At the rev-vdW-DF2 level, cyclo[CCHCHCHCHCH] adsorbed on Al-terminated RuAl(100) precovered with 7.4 Al per nm² (1.07 nm² cell) (remark: this method missed its lab check on clean surfaces) shows a formation energy (against CH4(g) and H2(g)) of 6.10 eV and a change in adsorption energy from the clean surface (positive if weaker) of -0.01 eV.

At the rev-vdW-DF2 level, Al(hfac)Cl adsorbed on Al-terminated θ-CuAl2(001) (hfac: hexafluoroacetylacetonate) (remark: this method missed its lab check) shows a formation energy (against Al(s), HCl(g), H2O(g), CH4(g), HF(g) and H2(g)) of 4.64 eV.

At the rev-vdW-DF2 level, Ti(cyclo[CCHCHCHCH]) adsorbed on Si/Ti-terminated C54-TiSi2(131) (axes a < b < c) (remark: this method missed its lab check) shows a formation energy (against Ti(s), CH4(g) and H2(g)) of 4.01 eV.

According to r²SCAN+rVV10//rev-vdW-DF2, SiH2N(C(CH3)(NCH(CH3)2))(CH(CH3)2)* on Co(0001) (remark: the same calculation in rev-vdW-DF2 missed its lab check) has a formation energy (against CH4(g), NH3(g), SiH4(g) and H2(g)) of 4.84 eV.

At the hybrid DFT (HSE06) level, N on O's site in amorphous InGaZnO4 (at an O site originally bonded to Ga at 1.84 Å, Zn at 1.96 Å, In at 2.19 Å, Fermi level at the conduction band minimum, against ½N2 and ½O2) (remark: a learned potential made the glass; not checked against measurements, and a related check on crystals missed; one site in one model; includes a lasting rearrangement of the glass) shows a formation energy (charge +1) of 5.68 eV and a formation energy (charge -1) of 4.03 eV.

At the optB88-vdW//rev-vdW-DF2 level, the cyclo[CH(SiI2)CHCHCHCH] ring adsorbed on Si-terminated IrSi(011) (b < a < c setting) (remark: the same calculation in rev-vdW-DF2 missed its lab check; some starts fell apart, so it may be short-lived) shows a formation energy (against HI(g), SiH4(g), CH4(g) and H2(g)) of 1.26 eV.

According to hybrid DFT (HSE06), Cl on O's site in amorphous In-Zn oxide (In:Zn = 1:1) (at an O site originally bonded to Zn at 1.95 Å, In at 2.05 Å, In at 2.11 Å, Fermi level at the conduction band minimum, against ½Cl2 and ½O2) (remark: a learned potential made the glass; not checked against measurements; one site in one model; includes a lasting rearrangement of the glass) has a formation energy (charge +1) of 1.27 eV and a formation energy (charge -1) of 3.56 eV.

At the optB88-vdW//rev-vdW-DF2 level, SiF adsorbed on Ir(211) (remark: the same calculation in rev-vdW-DF2 missed its lab check) shows a formation energy (against HF(g), SiH4(g) and H2(g)) of -3.89 eV.

At the r²SCAN+rVV10//rev-vdW-DF2 level, C2H5 adsorbed on Mo(111) (remark: the same calculation in rev-vdW-DF2 missed its lab check) shows a formation energy (against CH4(g) and H2(g)) of 0.55 eV.

At the hybrid DFT (HSE06) level, oxygen interstitial in a-In2O3 (at a site where it rests at charge 0 as a peroxide ion, with O bonded to In at 2.20 Å, In at 2.49 Å, In at 2.58 Å, In at 2.65 Å, and O bonded to In at 2.21 Å, In at 2.27 Å, In at 2.31 Å, Fermi level at the conduction band minimum, against ½O2) (remark: a learned potential made the glass; not checked against measurements, and a related check on crystals missed; a single hole may be bound too weakly; one site in one model) shows a formation energy (charge -1) of 1.33 eV.

At the RPBE//rev-vdW-DF2 level, W(CH3C(CH2)(CH3)N) adsorbed on Si-terminated tetragonal WSi2(112) (remark: the same calculation in rev-vdW-DF2 missed its lab check) shows a formation energy (against W(s), CH4(g), NH3(g) and H2(g)) of 4.04 eV.

According to rev-vdW-DF2, atomic O on the mixed Co/Si-terminated CoSi(100) surface (remark: this method missed its lab check) has a formation energy (against H2O(g) and H2(g)) of -0.44 eV.